Si, (H_i + Au_Si) complex, charge +1, C1 symmetry, local vibrational mode: the 2nd highest of 2, mainly a stretch of Si-H by DFT-r2SCAN (remark: a nearby empty level may soften the modes too much; less sure, as it changed much in a smaller cell; rough, as the stretch pulls hard on its neighbours) => harmonic frequency 1163 1/cm, ω_harm (defect H → D) 843 1/cm, harmonic frequency with one ²⁸Si atom 1.67 Å from the defect's H replaced by ³⁰Si 1161 1/cm
hydroxylated (101) face of α-cristobalite SiO2 with 4.9 OH nm⁻² present as single silanols, loss peak (mostly the O-H stretch of OH bonded to Si) in the infrared difference spectrum (after less before, reacting groups only, field normal to the surface, 20 cm-1 line width) of the step Mo(CO)6 → Mo(CO)5* + CO, 1.6 nm² cell by r2SCAN+rVV10 (remark: such values missed their lab check in r2SCAN+rVV10; the product may have lower forms) => harmonic vibrational frequency 3773 1/cm
ferroelectric orthorhombic HfO2, (H_i + H_i) complex, charge 0, C1 symmetry, local vibrational mode: the 4th highest of 4, mainly a rattling of the whole H2 molecule by DFT-r2SCAN => harmonic frequency 959 1/cm
NH2/NH-terminated β-Si3N4(0001) (6.0 NH2 nm⁻², 6.0 NH nm⁻²), band of the bend of NH bonded to two Si (the higher in wavenumber of 2 such; one mode per cell) at the reacting site before the step N-H* + SiMe3Cl → N-SiMe2Cl* + CH4, 1.5 nm² cell by r2SCAN+rVV10 (remark: such values missed their lab check in r2SCAN+rVV10) => harmonic vibrational frequency 1213 1/cm, ω_harm (D in place of H) 1017 1/cm